crystal & space group & system & method & result \\
\hline
SnGe4S3Te2 & I4mm & - & r2SCAN & cell length a 4.068 angstrom; c 29.64 angstrom; D_calc 5.149 g/cm^3; mean nearest-neighbor separation 2.590 angstrom; average S nearest-neighbor distance 2.415 angstrom \\
Ca2O6SbSc & P2_1/c, No. 14 & Sn_Sb defect, 1 in 4 & r2SCAN & cell length a 5.502 angstrom; b 5.662 angstrom; c 9.624 angstrom; average distance from the dopant site to its 6 nearest neighbors 2.050 angstrom; volume change per atom 0.802 % \\